Computed values

Crystal  Case  Functional  Remark  ¹¹⁵In C_Q [MHz]  EFG asymmetry parameter η
a-InGaZnO4 obtained at a quenching rate of 3 K ps⁻¹  In atom (neighbours O at 2.08, 2.15, 2.19, 2.24 and 2.30 Å; nearest metal Zn at 3.08 Å; 2.65 Å from the defect) at interstitial H (charge +1; as a hydroxyl; nearest metals Zn at 2.4 Å, In at 2.6 Å, In at 2.7 Å, Zn at 2.9 Å and Zn at 3.0 Å)  r2SCAN  such values missed their lab check, which had only other elements; a learned potential made the glass  201  0.81